Computed values

We ran DFT-r2SCAN on the (101̄0) facet of Nb₂AlC MAX phase (P6₃/mmc) (t_film = 13.5 Å) and found that its density of states N(E) averaged over approximately E_F ± 0.2 eV is 0.514 states/eV per atom.